Calculated properties

Task: estimate the r²SCAN+rVV10 result for the band of the Si-O stretch of OH bonded to Si (the lower in wavenumber of 2 such; one mode per cell) at the reacting site after the step Zn-O-H* + Hf(NMe2)4 → Zn-O-Hf(NMe2)3* + HNMe2 (earlier: ZnMe2 binds at O-H and loses Me as CH4, then H2O replaces the grafted group's Me with OH, releasing CH4) on Q³ α-cristobalite SiO2(101) surface (4.9 SiOH nm⁻²) (computational cell 1.6 nm² in area) (remark: not checked against measurements; the product may have lower forms).
Answer: per-cell infrared absorption intensity for light polarized normal to the surface 58 km/mol

Q: What does r²SCAN+rVV10 give for the band of the Si-N stretch of NH bonded to Hf and Si (one mode per cell) at the reacting site before the step N-Hf(NH2)(NEtMe)2* + NH3 → N-Hf(NH2)2(NEtMe)* + HNEtMe (earlier: Hf(NEtMe)4 binds at N-H and loses NEtMe as HNEtMe, then NH3 replaces the grafted group's NEtMe with NH2, releasing HNEtMe) on β-Si3N4(0001) surface terminated with 6.0 NH2 and 6.0 NH per nm² (computational cell 1.5 nm² in area) (remark: not checked against measurements)?
A: The per-cell infrared absorption intensity for light polarized normal to the surface is 35 km/mol.

Task: estimate the rev-vdW-DF2 result for the band of the rock of CH3 bonded to Si (mixed with the antisymmetric Si-C stretch of CH3 bonded to Si; the 3rd highest in wavenumber of 3 such; 3 modes per cell) at the reacting site after the step SiMe3(NMe2) → SiMe3* + NMe2* on (2×2)-O/Ru(0001), 0.25 ML in hcp hollow sites (computational cell 1.0 nm² in area) (remark: not checked against measurements; the product may have lower forms).
Answer: per-cell infrared absorption intensity for light polarized normal to the surface 0.1 km/mol

Q: What does rev-vdW-DF2 give for the band of the antisymmetric N-C stretch of CH3 bonded to N (3 modes per cell) at the reacting site after the step Ge-H* + Hf(NMe2)4 → Ge-Hf(NMe2)3* + HNMe2 on (2×1)-reconstructed Ge(100) surface with each dimer atom capped by a single H (computational cell 1.3 nm² in area) (remark: not checked against measurements; the product may have lower forms)?
A: The per-cell infrared absorption intensity for light polarized normal to the surface is 18 km/mol.

Q: What does rev-vdW-DF2 give for the band of the symmetric C-H stretch of CH3 bonded to three Mo (one mode per cell) at the reacting site before the step Me* → CH2* + H* (earlier: Me is adsorbed alone) on bare molybdenum (110) substrate (computational cell 1.1 nm² in area) (remark: not checked against measurements)?
A: The per-cell infrared absorption intensity for light polarized normal to the surface is 0.3 km/mol.

Q: What does PBEsol give for the band of the rock of GeH3 bonded to Ge (mixed with the motion of the slab's own bonds; one mode per cell) at the reacting site after the step Ge2H6(g) → Ge2H5* + H* (at two bonded surface atoms (bare Si and bare Si)) on Si(110) with adsorbed H covering the rest of the surface (computational cell 1.3 nm² in area) (remark: not checked against measurements; the product may have lower forms)?
A: The per-cell infrared absorption intensity for light polarized normal to the surface is 9.5 km/mol.

Q: What does PBEsol give for the band of the rock of NH2 bonded to two Hf (2 modes per cell) at the reacting site after the step N-H* + HfCl4 → N-HfCl3* + HCl on amine-functionalized monoclinic HfO2(001) (3.8 bridging NH2 per nm², 3.8 bridging OH per nm²) (computational cell 1.1 nm² in area) (remark: not checked against measurements; the product may have lower forms; less sure, as it couples to atoms that were held; rough, from few k-points)?
A: The absolute IR intensity A per cell (E ∥ surface, both directions summed) is 130 km/mol.

Q: What does r²SCAN+rVV10 give for the band of the symmetric Ti-F stretch of F bonded to three Ti (mixed with the motion of the slab's own bonds; the lower in wavenumber of 2 such; 11 modes per cell) on TiN(111), with a full layer of F in the places of the next N (computational cell 0.9 nm² in area) (remark: not checked against measurements; an idealized termination; less sure, as it couples to atoms that were held)?
A: The per-cell infrared absorption intensity for light polarized normal to the surface is 0.1 km/mol.

Task: estimate the rev-vdW-DF2 result for the band of the bend of OH bonded to Ga and In (the higher in wavenumber of 2 such; one mode per cell) at the reacting site before the step O-ZrCl3* + H2O → O-ZrCl2(OH)* + HCl (earlier: ZrCl4 binds at O-H and loses Cl as HCl) on amorphous InGaZnO4 surface model (OH coverage = 6.9 nm⁻²) (computational cell 1.2 nm² in area) (remark: not checked against measurements; one small patch, and a learned potential made the glass; other bonds also changed, which the equation doesn't show).
Answer: per-cell infrared absorption intensity for light polarized normal to the surface 5.2 km/mol

Task: estimate the rev-vdW-DF2 result for the band of the Rh-F stretch of F bonded to Mo and Rh (mixed with the skeletal bend at Mo bonded to five F and three Rh; 2 modes per cell) at the reacting site after the step MoF6 → MoF5* + F* on bare Rh(111) (1.0 nm² cell) (remark: not checked against measurements; the product may have lower forms).
Answer: per-cell infrared absorption intensity for light polarized normal to the surface 8.1 km/mol

Q: What does PBEsol give for the band of the umbrella of CH3 bonded to Si (3 modes per cell) at the reacting site after the step SiMe3(NMe2) → SiMe3* + NMe2* on bare hexagonal La2O3(0001) (1.2 nm² cell) (remark: not checked against measurements; the product may have lower forms)?
A: The per-cell infrared absorption intensity for light polarized normal to the surface is 14 km/mol.

Task: estimate the PBEsol result for the band of the antisymmetric deformation of CH3 bonded to Si (6 modes per cell) at the reacting site after the step O-H* + SiMe3(NMe2) → O-SiMe3* + HNMe2 on AlN(10-10) surface with each top-layer Al capped by one OH and each top-layer N by one H (computational cell 0.9 nm² in area) (remark: not checked against measurements; the product may have lower forms; rough, from few k-points).
Answer: absolute IR intensity A per cell (E ∥ surface, both directions summed) 9.0 km/mol